At the TASK level, a neutral I vacancy (3-fold site) in RbNa2AcI6 (R3) (30-atom cell) shows a net spin moment of the cell of 1.006 μB and a largest spin moment on one atom of 0.141 μB.
According to DFT (PBEsol), Al substituting for Ga (Al$_{Ga}$) in Y$_{2}$PdGa (P4/mmm, no. 123) (1/8 substitution) has a density of states within about 0.4 eV of the Fermi level of 0.597 states/eV per atom.